When WB6C6N6 (space group #148) is calculated with r2SCAN meta-GGA, the mean atomic volume is 9.3 Å3/atom.

When HfBeB (space group #187) is calculated with r2SCAN meta-GGA, the mean atomic volume is 11.2 Å3/atom.

When Ir3B2 (space group R-3c) is calculated with r2SCAN meta-GGA, the mean atomic volume is 11.7 Å3/atom.

We ran r2SCAN meta-GGA on PrRe2SiC (space group #63) and found that its mean atomic volume is 16.2 Å3/atom.

We ran r2SCAN meta-GGA on SrNiC2 (space group #76) and found that its mean atomic volume is 13.8 Å3/atom.

We ran r2SCAN meta-GGA on Ba3IrN3 (space group #176) and found that its mean atomic volume is 22.8 Å3/atom.

When Mg3HfNi8Ga4 (space group P-6m2) is calculated with r2SCAN meta-GGA, the mean atomic volume is 13.9 Å3/atom.

We ran r2SCAN meta-GGA on MAX-phase V2GeC and found that its mean atomic volume is 11.7 Å3/atom.